First-principles data

* transition state of the gas-phase protolysis Ir(acac)3 + HI → Ir(acac)2I + Hacac, singlet path; Hacac: acetylacetone (enol), acac: acetylacetonate: ωB97X-D3(BJ) H-O distance (forming bond) 1.01 Å, H-O Mayer bond order (forming bond) 0.78